Task: estimate the MACE-MPA-0 (machine-learned potential) result for La5O12Si2 (space group No. 12).
Answer: heat of formation -3.28 eV/atom

Task: estimate the r²SCAN result for Au4In (space group No. 87).
Answer: heat of formation -0.11 eV/atom

Q: What does GGA-PBEsol give for Ta2TiW8 (space group No. 12)?
A: The heat of formation is -0.08 eV/atom.

Q: What does r2SCAN+D3(BJ) give for Au6BiSn2 (space group No. 15) (remark: doubtful: it includes the strain energy of another functional's geometry)?
A: The heat of formation is 0.01 eV/atom.

Q: What does r2SCAN+D3(BJ) give for HfTe6Ti2 (space group No. 162)?
A: The heat of formation is -0.87 eV/atom.

Task: estimate the PET-OMat-S (machine-learned potential) result for Ag2Al2Co (space group No. 107).
Answer: heat of formation -0.08 eV/atom

Task: estimate the GAM result for Nb3Mo2Ru (space group Cmmm) (remark: doubtful: it includes the strain energy of another functional's geometry).
Answer: heat of formation -0.20 eV/atom

Q: What does HSE give for AgLa3O6 (space group No. 10)?
A: The heat of formation is -2.67 eV/atom.